DFT results

one adsorbed Cu atom at a B-type step (triangular microfacet) of Cu(111) with an alternating Cu–Mn step edge was studied in RPBE (remark: the same calculation in r2SCAN+rVV10 missed its lab check on barriers; the added element's arrangement is assumed), where its diffusion barrier for hops on the terrace above the step equals 0.084 eV, its hopping activation energy along the base of the step equals 0.422 eV, its E_a for step descent by hopping (initial state at the upper step edge) equals 0.423 eV, its Ehrlich-Schwoebel (ES) barrier, hopping mechanism, as descent saddle minus terrace saddle equals 0.243 eV, its step-down diffusion barrier via atomic exchange, relative to the upper-edge site equals 0.101 eV and its Ehrlich-Schwoebel (ES) barrier, exchange mechanism, as descent saddle minus terrace saddle equals -0.079 eV.

an isolated silver adatom at a B step on Ag(111) was studied in RPBE (remark: the same calculation in r2SCAN+rVV10 missed its lab check on barriers), where its diffusion barrier for hops on the terrace above the step equals 0.056 eV, its hopping activation energy along the base of the step equals 0.242 eV, its E_a for step descent by hopping (initial state at the upper step edge) equals 0.249 eV, its Ehrlich-Schwoebel (ES) barrier, hopping mechanism, as descent saddle minus terrace saddle equals 0.169 eV, its step-down diffusion barrier via atomic exchange, relative to the upper-edge site equals 0.187 eV and its Ehrlich-Schwoebel (ES) barrier, exchange mechanism, as descent saddle minus terrace saddle equals 0.107 eV.

a single Ru atom adsorbed at an A-type, square-microfaceted step of Rh(111) was studied in DFT-PBEsol (remark: the same calculation in r2SCAN+rVV10 missed its lab check on barriers; functionals disagree on its spin), where its diffusion barrier for hops on the terrace above the step equals 0.283 eV, its hopping activation energy along the base of the step equals 0.884 eV, its E_a for step descent by hopping (initial state at the upper step edge) equals 0.851 eV, its Ehrlich-Schwoebel (ES) barrier, hopping mechanism, as descent saddle minus terrace saddle equals 0.598 eV, its step-down diffusion barrier via atomic exchange, relative to the upper-edge site equals 0.264 eV and its Ehrlich-Schwoebel (ES) barrier, exchange mechanism, as descent saddle minus terrace saddle equals 0.010 eV.

a single Ir adatom at a close-packed step of fcc Co(100) was studied in RPBE (remark: the same calculation in r2SCAN+rVV10 missed its lab check on barriers; the adatom is metastable, as it's lower once it enters or rearranges the surface), where its diffusion barrier for hops on the terrace above the step equals 1.018 eV, its hopping activation energy along the base of the step equals 0.383 eV, its E_a for step descent by hopping (initial state at the upper step edge) equals 1.448 eV, its Ehrlich-Schwoebel (ES) barrier, hopping mechanism, as descent saddle minus terrace saddle equals 0.444 eV, its step-down diffusion barrier via atomic exchange, relative to the upper-edge site equals 0.783 eV and its Ehrlich-Schwoebel (ES) barrier, exchange mechanism, as descent saddle minus terrace saddle equals -0.221 eV.

a single Ru adatom at an A step (with a square microfacet), with Sn in every third site of its edge, of Ru(0001) was studied in RPBE (remark: the same calculation in r2SCAN+rVV10 missed its lab check on barriers; the adatom is metastable, as it's lower once it enters or rearranges the surface; functionals disagree on its spin; the added element's arrangement is assumed), where its diffusion barrier for hops on the terrace above the step equals 0.718 eV, its hopping activation energy along the base of the step equals 1.350 eV, its E_a for step descent by hopping (initial state at the upper step edge) equals 0.841 eV, its Ehrlich-Schwoebel (ES) barrier, hopping mechanism, as descent saddle minus terrace saddle equals 0.380 eV, its step-down diffusion barrier via atomic exchange, relative to the upper-edge site equals 0.441 eV and its Ehrlich-Schwoebel (ES) barrier, exchange mechanism, as descent saddle minus terrace saddle equals -0.019 eV.

a single copper adatom at a close-packed step of Ir(100) was studied in RPBE (remark: the same calculation in r2SCAN+rVV10 missed its lab check on barriers), where its diffusion barrier for hops on the terrace above the step equals 0.589 eV, its hopping activation energy along the base of the step equals 0.504 eV, its E_a for step descent by hopping (initial state at the upper step edge) equals 0.748 eV and its Ehrlich-Schwoebel (ES) barrier, hopping mechanism, as descent saddle minus terrace saddle equals 0.147 eV.

Within RPBE, a single Cu atom adsorbed at the B step edge (triangular microfacet) of Au(111) (remark: the same calculation in r2SCAN+rVV10 missed its lab check on barriers) is found to have a diffusion barrier for hops on the terrace above the step of 0.090 eV, a hopping activation energy along the base of the step of 0.176 eV, an E_a for step descent by hopping (initial state at the upper step edge) of 0.332 eV, an Ehrlich-Schwoebel (ES) barrier, hopping mechanism, as descent saddle minus terrace saddle of 0.149 eV, a step-down diffusion barrier via atomic exchange, relative to the upper-edge site of 0.193 eV and an Ehrlich-Schwoebel (ES) barrier, exchange mechanism, as descent saddle minus terrace saddle of 0.010 eV.

Within RPBE, a single Ru atom adsorbed at an A-type, square-microfaceted step of Ni(111) (remark: the same calculation in r2SCAN+rVV10 missed its lab check on barriers) is found to have a diffusion barrier for hops on the terrace above the step of 0.066 eV, a hopping activation energy along the base of the step of 0.451 eV, an E_a for step descent by hopping (initial state at the upper step edge) of 0.688 eV, an Ehrlich-Schwoebel (ES) barrier, hopping mechanism, as descent saddle minus terrace saddle of 0.654 eV, a step-down diffusion barrier via atomic exchange, relative to the upper-edge site of 0.117 eV and an Ehrlich-Schwoebel (ES) barrier, exchange mechanism, as descent saddle minus terrace saddle of 0.083 eV.